Simulation summary

Formula	Space group	Theory	ΔHf [eV per atom]
Na₂Ge₃P₃	C2/m	r²SCAN	-0.32